First-principles data

Q: What does r2SCAN+rVV10 shifted to the HSE06 gap give for Rb2BaCd2Se4 [#12]?
A: The refractive index extrapolated to infinite wavelength is 2.19, the clamped-ion dielectric permittivity ε(∞) is 4.82, the n at 589 nm is 2.37, the long-wavelength Δn is 0.041, the birefringence at 589 nm is 0.038 and the photon energy hν at the 1 per micron onset of direct absorption is 2.31 eV.

Task: estimate the r2SCAN shifted to the HSE06 gap result for Li5TcN4 [#59].
Answer: refractive index extrapolated to infinite wavelength 2.32, clamped-ion dielectric permittivity ε(∞) 5.38, n at 589 nm 2.46, long-wavelength Δn 0.129, birefringence at 589 nm 0.152 and Abbe value 12